First-principles data

Calculations on Pa$_2$SO$_3$ (Pn$\bar{3}$m) with LDA (remark: doubtful: it includes the strain energy of another functional's geometry) yield a mixing energy relative to PaO$_2$ and PaS$_2$ in the Fm$\bar{3}$m structure of 459.8 meV/atom.

Calculations on the (10-10) surface of MgYAg (P-62m) (6.5 Å film) with GGA-PBEsol (remark: doubtful) yield a density of states N(E) averaged over approximately E$_F$ ± 0.2 eV of 1.082 states/eV per atom.

In the lab, LiTaO3 (R3c) shows a C44 of 94 GPa (single crystal, 298 K), a Poisson's ratio of 0.207 (trigonal, 298 K, Hill average of measured adiabatic single-crystal elastic constants), a longitudinal speed of sound of 6.19 km/s, a transverse speed of sound of 3.6 km/s and a Debye temperature of 452 K (single crystal, diffraction). With r²SCAN, we obtain for ferroelectric LiTaO3 (R3c) an elastic modulus C$_{44}$ of 95.57 GPa, a Poisson's ratio (Voigt–Reuss–Hill average) of 0.218, a longitudinal acoustic velocity (polycrystalline average) of 5.880 km/s, an isotropic aggregate V$_S$ of 3.531 km/s and a θ$_D$^el of 530.9 K.

Calculations on a C dopant on a Ge site (CGe) in ordered Si$_{0.5}$Ge$_{0.5}$ (Imm2) (biaxial ε$_∥$ = -1.2% on (110), doping level 1/16) with GGA-PBE yield a lattice constant a of 3.921 Å, a lattice parameter b of 3.906 Å, a lattice constant c of 5.545 Å, an average nearest-neighbor distance at the 4-coordinate dopant site of 2.018 Å and a volume change per atom of -2.133 %.

Calculations on a neutral Se antisite on the S site (SeS) (site 3 of 3) in Pb$_6$S$_5$Se (P2/m) (simulation box of 24 atoms) with HSE06@PBE yield a calculated widest DOS gap near the Fermi level E$_F$ of 0.724 eV and a calculated electronic gap between occupied and empty levels of 0.724 eV.

With HSE06@PBE, we obtain for ordered AlP$_{0.25}$As$_{0.75}$ (I$\bar{4}$2m) a calculated band-gap energy of 2.01 eV.

With PW91, we obtain for the (101) surface of C16 Zr2Ni (I4/mcm) (6.1 Å film) a work function Φ of 2.96 eV.

With GGA-PBE, we obtain for an InAl$_6$(100) slab (C2/m) (9.4 Å thin film) (remark: doubtful: it includes the strain energy of another functional's geometry) a surface energy per unit area of 0.73 J m-2.

Calculations on ordered PtSi$_{0.25}$Ge$_{0.75}$ (Pm) with PET-OMat-S (machine-learned potential) yield a bulk modulus K of 149 GPa.

With SCAN, we obtain for NbW$_2$MoS$_8$ (P$\bar{6}$m2) (remark: doubtful) a density of states N(E) averaged over approximately E$_F$ ± 0.4 eV of 0.181 states/eV per atom.

With LDA, we obtain for a neutral Al-on-Pd antisite in delta-Pd2Al3 (P-3m1) (30-atom cell, Pd-rich) (remark: doubtful: it includes the strain energy of another functional's geometry) a defect formation energy of 3.41 eV.

Calculations on KLaTa$_2$O$_6$ (Cmmm) with GGA-PBE yield a density of states N(E) averaged over approximately E$_F$ ± 0.4 eV of 0.262 states/eV per atom.